DFT results

| formula | symmetry | case | functional | remark | result |
|---|---|---|---|---|---|
| Al4AsTe3 | I4/mmm | - | DFT-LDA | - | elastic modulus C33 112.9 GPa; elastic modulus C44 28.28 GPa; isotropic Poisson ratio (VRH) 0.275; longitudinal sound speed in the polycrystalline material 4.670 km s⁻¹; aggregate shear-wave velocity VS 2.602 km s⁻¹; elastic-constant Debye temperature TD 306.2 K |
| titanium gallium boride TiGaB | P-6m2 | -1% biaxial strain parallel to (0001) | OFR2 | - | volume 12 Å3/atom |
| BaMgHg2Al2 | P-3m1 | - | PET-MAD-S 1.6 (machine-learned potential) | - | bulk modulus 53 GPa |
| AgCu3Al2 intermetallic | P3m1 | - | DFT-LDA | - | calculated VBM–CBM gap 0.0 eV |
| magnesium titanium carbide MgTi2C | P63/mmc | - | GGA-PBEsol | - | volume 15 Å3/atom |
| TiZnGa intermetallic | P-6m2 | - | GGA-PBEsol | - | lowest zone-centre optic mode frequency (negative when imaginary) 82.75 1/cm; phonon-limited basal-plane resistivity at 300 K 59.66 μΩ cm; 300 K lattice-scattering resistivity along c 16.49 μΩ cm; electron-phonon coupling parameter 0.248; electron MFP at 300 K 7.155 nm |
| calcium copper oxide CaCuO2 | P4/mmm | - | r²SCAN | - | lowest zone-centre optic mode frequency (negative when imaginary) 141.9 1/cm |
| Ba2ZrTiN4 | I-4 | - | DFT-LDA | doubtful: it includes the strain energy of another functional's geometry | ΔEf -1.5 eV per atom |